Computed values

MgBeO$_2$ in No. 33, Mg vacancy; HSE06 hybrid DFT; transition level above valence band (-1/-2) 2.03 eV; transition level below conduction band (-1/-2) 4.53 eV
Mg4ZnSe5 in R3m, Li on Zn's site; r²SCAN+rVV10 with HSE06 band edges (remark: further charges may be stable); emission width at 300 K (electron capture at charge 0) 0.45 eV
HfO2 in Pca21, Si on Hf's site; DD-RSH-CAM; transition level above valence band (0/-1) 5.53 eV; transition level below conduction band (0/-1) 1.65 eV; transition level above valence band (-1/-2) 5.64 eV; transition level below conduction band (-1/-2) 1.55 eV
Cs$_2$Te$_3$ in No. 36, Cs vacancy, 4a site at x = 0, y = 0.08, z = 0, growth conditions giving the lowest defect formation energy; r²SCAN+rVV10 with HSE06 band edges; formation energy with Fermi level in mid gap 0.99 eV